Calculated properties

With PBEsol on HSE06 geometries, we obtain for $\mathrm{Hg_{Ga}}$ in InGaZnO$_{4}$ (space group P2/m) (Ga and Zn ordered in rows, charge 0, spin 1/2, about Cs symmetry, nucleus: Zn with 5 O at 1.98 to 2.18 Å, 2.07 Å from the atom with the most spin, mean of 2 alike) (remark: the isotropic part lacks core polarization) an isotropic hyperfine coupling constant of ⁶⁷Zn of -6.79 MHz and an axial component (A∥ − A$_{iso}$)/2 of the ⁶⁷Zn hyperfine tensor of 1.02 MHz.

With PBEsol on HSE06 geometries, we obtain for $\mathrm{v_{Zn}}$ in ZnO (charge 0, spin 1, about Cs symmetry, nucleus: Zn with 4 O at 1.94 to 2.00 Å, 2.0 Å from the atom with the most spin, mean of 2 alike, the higher in isotropic coupling's size of 2 such) (remark: the isotropic part lacks core polarization) an isotropic hyperfine coupling constant of ⁶⁷Zn of -7.61 MHz and an axial component (A∥ − A$_{iso}$)/2 of the ⁶⁷Zn hyperfine tensor of -1.04 MHz.